DFT results

Formula & Space group & System & Functional & Remark & Nearest-neighbour distance d$_{NN}$ of Mg (neighbour: Sb), charge 0 [Å] \\
\hline
aluminum antimonide & F$\bar{4}$3m, #216 & point defect Mg$_{i}$ & DD-RSH-CAM & the guest may have taken a host atom's site & 2.64 \\